First-principles data

- tetragonal Hf₂Ni₂Au(100) (P4/mbm), 3.5 Å thick: DFT-PBEsol DOS near EF (about ±0.2 eV) 0.820 states/eV per atom
- CaPd2Sb (Pnma), (001) surface, 9.1 Å film: DFT (LDA) DOS near EF (about ±0.2 eV) 0.446 states/eV per atom
- HfRuSb (F-43m), (110) surface, 4.4 Å film: DFT-HSE06 DOS near EF (about ±0.2 eV) 0.691 states/eV per atom
- tetragonal Ba₂O(100) (P4/nmm), 12.6 Å thick: DFT (LDA) DOS near EF (about ±0.2 eV) 0.972 states/eV per atom
- NbPtSi (Pnma), (010) surface, 5.7 Å film: HISS DOS near EF (about ±0.2 eV) 0.475 states/eV per atom
- rhombohedral Pd₂AuSn₄(101̄1) (R3̄m), 3.7 Å thick: vdW-DF-cx DOS near EF (about ±0.2 eV) 0.709 states/eV per atom
- tetragonal W₄Rh₅Zn(110) (P4/mmm), 7.8 Å thick: HISS (remark: doubtful) DOS near EF (about ±0.2 eV) 0.637 states/eV per atom
- Zr2TiSi2 (P4/mbm), (100) surface, 6.8 Å film: DFT-HSE06 DOS near EF (about ±0.2 eV) 0.984 states/eV per atom
- cubic CoNiCuAl (F4̄3m): SCAN+rVV10 DOS near EF (about ±0.2 eV) 0.624 states/eV per atom, mean carrier speed at the Fermi energy 3.147 10⁵ m/s
- HfZrTa2Si2, (100) film, about 8 Å thick, with Ti for the outermost Ta: DFT-HSE06 DOS near EF (about ±0.2 eV) 0.693 states/eV per atom
- Hf₄TiC₅, (100)-cut slab, ~7 Å thick ({310} of the parent cubic lattice), outermost C replaced by Ge: HSEsol+SOC DOS near EF (about ±0.2 eV) 0.300 states/eV per atom
- rhombohedral MnFe₃Co₃(112̄0) (R3m), 6.1 Å thick: DFT-r2SCAN DOS near EF (about ±0.2 eV) 0.703 states/eV per atom, spin polarisation near the Fermi level -62.98 %, highest spin moment of any atom 4.180 μB
- Ag2Zn3Ga2 (C2/m), (001) surface, 13.0 Å film: r2SCAN+SOC DOS near EF (about ±0.2 eV) 0.246 states/eV per atom
- MnP-type PtGe (Pnma): MS0 DOS near EF (about ±0.2 eV) 0.245 states/eV per atom
- orthorhombic BaPd₂Al₅(010) (Immm), 11.0 Å thick: DFT-HSE06 DOS near EF (about ±0.2 eV) 0.338 states/eV per atom
- hexagonal Hf₃RhAu₂Al₃(101̄0) (P6̄2m), 5.8 Å thick: DFT-PBEsol DOS near EF (about ±0.2 eV) 0.847 states/eV per atom